Compound & Space group & System & Method & Result \\
\hline
orthorhombic MnNi$_{5}$ intermetallic & Cmmm, no. 65 & - & r²SCAN+rVV10 & cell volume per atom 10.8 Å³ per atom \\
trigonal GeTeSe & P3m1, no. 156 & - & vdW-DF3-opt2 & calculated VBM–CBM gap 0.00 eV \\
tetragonal ordered Pd$_{4}$Te$_{0.5}$S$_{0.5}$ & P-4, no. 81 & biaxially strained by -0.8% in the (001) plane & CHGNet 0.3.0 (machine-learned potential) & lowest optical phonon frequency at Γ (imaginary shown as negative) 40.80 cm-1 \\
Ir2CuAl6 & P-3m1 & - & PET-OMAD-S (machine-learned potential) & C44 37.14 GPa; Poisson's ratio (Voigt–Reuss–Hill average) 0.343; polycrystalline longitudinal sound velocity 4.890 km s⁻¹; aggregate shear-wave velocity V$_{S}$ 2.391 km s⁻¹; θ$_{D}$^el 314.6 K \\
Ba2Sr2Mg4Si3Ge & I4mm & - & PBEsol & cell volume per atom 26.4 Å³ per atom \\
LaZn4Si3 & P4/mmm & - & mBEEF & calculated VBM–CBM gap 0.00 eV \\
trigonal PbCdSnS$_{3}$ (lead cadmium tin sulfide) & P3m1, no. 156 & biaxially strained by -1.5% in the (0001) plane & PBEsol & cell volume per atom 22.7 Å³ per atom \\
trigonal ordered CaZn$_{2}$S$_{2.5}$Se$_{0.5}$ & P3m1, no. 156 & - & r2SCAN & hole eff. mass (directional harmonic avg.) 0.502 m_e \\
triclinic ordered Si$_{0.5}$Ge$_{0.5}$Se$_{2}$O$_{6}$ & P-1, no. 2 & - & PBEsol & bulk elastic modulus 43 GPa \\
tetragonal Ag$_{2}$WS$_{4}$ (silver tetrathiotungstate) & I-42m, no. 121 & +3% uniaxial strain parallel to [100] & rVV10 & lowest optical phonon frequency at Γ (imaginary shown as negative) 40.75 cm-1 \\
orthorhombic BaSI & Immm, no. 71 & - & PBEsol & static ε$_{r}$ 7.4 \\
monoclinic CsKAgSb (cesium potassium silver antimonide) & P2$_{1}$/m, no. 11 & biaxially strained by -1.2% in the (001) plane & r2SCAN & lowest optical phonon frequency at Γ (imaginary shown as negative) 40.97 cm-1 \\